DFT results

CuGe2P3 in Cc / DFT-HSE06 / V/N: 19 A^3/atom
Na2PdF5 in P21/c / r2SCAN+rVV10 / incompressibility: 46 GPa
RhSi2O(PO4)3 in P321 / DFT-r2SCAN / volumetric mass density: 3.05 g cm⁻³ / energy above the convex hull of competing phases: 6 meV/atom / cohesive energy (E_coh): 5.60 eV/atom
Ca2HoTaO6 in P2_1/c / DFT-HSE06 (remark: 4f moments left out) / net spin moment: 0.0 μ_B/atom
Zr7TiO8Se8 in R3 / r2SCANh / calculated SOC-corrected band gap: 2.24 eV / volumetric mass density: 6.16 g cm⁻³ / energy above the convex hull of competing phases: 71 meV/atom
SiPN3 in P21 / DFT-HSE06 / calculated band-gap energy: 5.8 eV
Na2CdSnS4(001) in I-42m / r2SCAN+rVV10 / ionisation energy: 3.5 eV
ZnGa in Cmcm / DFT-r2SCAN / incompressibility: 74 GPa
CrTeSe4 in P2/m / vdW-DF-cx / largest atom-resolved magnetic moment: 2.47 μB / μ_0M_s: 0.19 T / absolute DOS spin polarization at EF: 59 % / energy gain of the FM state over the most stable alternative spin configuration: 12 meV per magnetic atom
FeNi4 in I4/m / DFT-r2SCAN / net spin moment: 1.2 μ_B/atom; vs experimental value: Fe0.2Ni0.8 (alloy, Fm-3m): saturation moment per atom 1.04 μB
cubic scandia, Ti on the Sc site / the study of a defect in HSE06 (with r2SCAN's lattice and size correction) / HSE06 donor charge transition level below the conduction band minimum: 2.06 eV / HSE06 defect acceptor level above the VBM: 5.36 eV / depth of the deepest CTL from the closest band edge (HSE06 hybrid functional): 2.06 eV
Mg2VO3 in Immm / DFT-HSE06 / calculated band-gap energy: 3.3 eV
RbSn4O8 in I4/m / DFT-r2SCAN / volumetric mass density: 6.08 g cm⁻³ / energy above the convex hull of competing phases: 44 meV/atom / cohesive energy (E_coh): 4.59 eV/atom / D(EF): 0.09 per eV per atom
Ba3FeN3 in P6_3/m / DFT-r2SCAN / shear modulus of elasticity: 21 GPa / modulus of elasticity: 53 GPa
Hf4ZrN4 in I4/m / r2SCAN+rVV10 / net spin moment: 0.0 μ_B/atom
Si2BP in I-42d, (112) surface / DFT-r2SCAN / E_surf: 1.7 J m-2
potassium hexafluoroyttrate (K3YF6) in P2_1/c / HSEsol / formation energy: -3.5 eV/atom
Fe3Pd4 in C2/m / DFT-r2SCAN / equilibrium crystal shape (ECS) elongation: 1.02 / flatness of the equilibrium crystal habit: 1 / percentage area of the main crystallographic form in the equilibrium habit: 29 % / Wulff-shape surface energy Σγ_hkl A_hkl/ΣA_hkl: 1.748 J m-2 / formation energy of a 5 nm nanoparticle: 0.088 eV/atom / sphericity of the Wulff shape: 0.94
BiZn2VO6 in Pnma / DFT-r2SCAN / V/N: 13 A^3/atom
Sc16Co24Ir7Pd in C2/m / DFT-r2SCAN / incompressibility: 155 GPa
Pd6SnBi2 in I4mm / DFT-r2SCAN / V/N: 19 A^3/atom
SrZrGe2O7 in P2_1/c / r2SCAN+rVV10 / shear modulus of elasticity: 46 GPa / modulus of elasticity: 118 GPa
CuPt2S4 in P2/m / DFT-HSE06 / calculated minimum direct energy gap: 1.35 eV / calculated SOC-corrected band gap: 0.98 eV
Nb3Mo7 in C2/m / DFT-r2SCAN / equilibrium crystal shape (ECS) elongation: 1.01 / flatness of the equilibrium crystal habit: 1.01 / Wulff-shape surface energy Σγ_hkl A_hkl/ΣA_hkl: 2.99 J m-2 / formation energy of a 5 nm nanoparticle: 0.285 eV/atom / sphericity of the Wulff shape: 0.95
Ba2Bi2O2Te3 in C2/m / HSE06+D3 / calculated band-gap energy: 1.7 eV
Hf2Mo2C3 in C2/m / DFT-r2SCAN / formation energy: -0.6 eV/atom
TiMnFe4(331) in F-43m / DFT-r2SCAN / E_surf: 2.5 J m-2
Ba3Sn2(100) in P4_32_12 / DFT-r2SCAN / E_surf: 0.6 J m-2
BaLaCuTe3 in Pnma / DFT-HSE06 / calculated minimum direct energy gap: 1.39 eV / calculated SOC-corrected band gap: 1.14 eV
wolframite-type manganese molybdate / HSE06, on the structure from r2SCAN+U, of the electrons alone, at long wavelengths / optical index n: 2.358 / double refraction: 0.232; vs experimental value: MnMoO4 (C2/m): refractive index 2.11 (mean index, strongly birefringent)
Ba3TaNbO7 in I4mm / DFT-r2SCAN / V/N: 15 A^3/atom
Sc2Pt3Si5 in Ibam / DFT-r2SCAN / V/N: 16 A^3/atom